DFT results

| Formula | Symmetry | Case | Method | Remark | Substitution energy [eV] |
|---|---|---|---|---|---|
| tetragonal TiSn2O6 | P42/mnm, no. 136 | point defect N_O (site 2 of 2), substituted fraction x = 1/24 | HSE06 hybrid DFT | - | 4.78 |
| Pd5Sn2 | C2/c | In substituting for Sn, 1 in 8 | r2SCAN+SOC | doubtful: it includes the strain energy of another functional's geometry | -0.02 |
| AgCu2I4 | I-4 | Br substituting for I, 1 in 20 | DFT (PBEsol) | - | -0.11 |
| MnAl | Pm-3m | Sn substituting for Mn, 1 in 16 | HSE06 hybrid DFT | - | 2.16 |
| monoclinic ordered In0.875Ga0.125As0.5Sb0.5 | Pm, no. 6 | point defect P_As (site 4 of 4), substituted fraction x = 1/8 | DFT-LDA | doubtful: it includes the strain energy of another functional's geometry | 0.04 |
| tetragonal WIr2In | P4/mmm, no. 123 | point defect Al_In, substituted fraction x = 1/8 | HSE06 hybrid DFT | - | -1.17 |
| orthorhombic ordered Cd0.5Zn0.5S0.75Se0.25 | Amm2, no. 38 | point defect Hg_Zn, substituted fraction x = 1/8 | PET-OMAD-S (machine-learned potential) | - | 1.19 |
| monoclinic ordered Y2Si0.5Ge0.5Te | P2/m, no. 10 | point defect Se_Te (site 1 of 2), substituted fraction x = 1/8 | DFT (PBEsol) | - | -0.67 |
| ilmenite-type ZnTiO3 | R-3, no. 148 | point defect Mg_Ti, substituted fraction x = 1/8 | optB86b-vdW | doubtful: it includes the strain energy of another functional's geometry | 5.84 |
| monoclinic Y4ScSe7 | Cm, no. 8 | point defect S_Se (site 5 of 7), substituted fraction x = 1/21 | rev-vdW-DF2 | doubtful: it includes the strain energy of another functional's geometry | -0.59 |
| monoclinic PdNb2S6 | C2/m, no. 12 | point defect Cl_S (site 1 of 3), substituted fraction x = 1/18 | rVV10 | - | -0.33 |
| BaPtSi3 | I4mm | Ag substituting for Pt, 1 in 5 | r2SCAN meta-GGA | - | 2.14 |
| trigonal ordered InP0.5As0.5 | P3m1, no. 156 | point defect Te_P (site 3 of 4), substituted fraction x = 1/12 | AM05 | doubtful: it includes the strain energy of another functional's geometry | 0.50 |
| monoclinic Pb4Sn3S4Se3 | Cm, no. 8 | point defect Cl_S (site 3 of 4), substituted fraction x = 1/12 | PET-OMat-S (machine-learned potential) | - | -0.75 |
| cubic ordered Ba0.5Sr0.25Ca0.25 | F-43m, no. 216 | point defect Zr_Ca, substituted fraction x = 1/8 | r2SCAN+SOC | - | 2.35 |
| Mo3Al2C | P4132 | Zn substituting for Al, 1 in 16 | DFT (PBEsol) | doubtful: the cells may differ in a second way, such as a distortion that only some of them made, so their differences needn't come from the stated change | 0.09 |